r²SCAN+U predicts that MgMoO3 (P-1) (remark: the magnetic order is undecided) has a maximum local magnetic moment of 1.01 μB and a saturation magnetisation μ_0M_s of 0.00 T.
r2SCAN meta-GGA gives the He interstitial in As₃GeRh₄ (Pm) (remark: in a cell of 16 atoms) an interstitial helium binding energy of -2.59 eV and a lattice volume expansion due to a single helium interstitial of 6.1 Å3.
r2SCAN meta-GGA predicts that the (103) surface of alpha-MoSi2 (I4/mmm) has an E_vac − EF of 4.59 eV. As measured, MoSi2 (I4/mmm) has a work function of 4.73 eV.
r²SCAN+rVV10 gives the (101̄1) facet of Pt₃Te₈ (R3̄) an E_vac − EF of 4.71 eV.
HSE06 hybrid DFT gives In2SnO5 (Pnma) a calculated bandgap energy of 2.51 eV.
r2SCAN meta-GGA predicts that the (111) facet of CoGeTa (F4̄3m) (nonmagnetic calculation) (remark: may be polar) has an E_surf of 2.56 J m⁻².
r²SCAN+U predicts that CsLiNi₆O₁₂Sb₂ (C2/m) has a calculated bandgap energy of 2.70 eV.
HSE06 hybrid DFT gives Al₂As₃Ga (Cc) a calculated Eg^dir of 2.35 eV and a calculated Eg^SOC of 1.97 eV.
r2SCAN meta-GGA gives Ba₇O₂₁Ta₆ (R3̄m) a magnetic moment per atom of 0.00 μ_B/atom.
r2SCAN meta-GGA predicts that Al₂Ga₂Re₃Si₄Tc (P4mm) has a magnetic moment per atom of 0.00 μ_B/atom.
r2SCAN meta-GGA predicts that C₂CoTh (Amm2) has a modulus of elasticity in shear of 98 GPa and a Young's modulus of 252 GPa.
r2SCAN meta-GGA predicts that CsLuN₆Sc₂Zr₂ (P6₃/mmc) has a modulus of elasticity in shear of 95 GPa and a Young's modulus of 237 GPa.
r2SCAN meta-GGA gives S₆Ti₃Tl (C2/m) a crystal density of 3.82 g/cm^3, an E_compound − E_competing phases of 70 meV atom⁻¹, a cohesive energy Ec of 4.74 eV/atom and a density of states at the Fermi level of 0.25 per eV per atom.
r2SCAN meta-GGA gives BCo₁₀P₄Pt₂₀ (P4/m) a crystal density of 15.56 g/cm^3, an E_compound − E_competing phases of 35 meV atom⁻¹, a cohesive energy Ec of 5.40 eV/atom and a density of states at the Fermi level of 0.42 per eV per atom.
r2SCAN meta-GGA gives MnO₆Ti₃ (R3̄) a magnetic moment per atom of 0.00 μ_B/atom.
r²SCAN+rVV10 predicts that Cu₂KPSe₄ (P3₁21) has a mean surface energy of the equilibrium morphology of 0.40 J m⁻², a proportion of the equilibrium particle surface occupied by the dominant facet type of 41 %, a flatness of the Wulff construction of 1.13, an elongation of the equilibrium crystal habit of 1, a Wulff shape sphericity Ψ of 0.93 and an energy of formation of a 5 nm nanocrystal of -0.384 eV/atom.